Computed values

According to r²SCAN+U, Cu3LiO6Ti2 [P6_3/mcm] (window: 50 180) has a highest vibration at Γ, without the longitudinal shift of 772 cm⁻¹.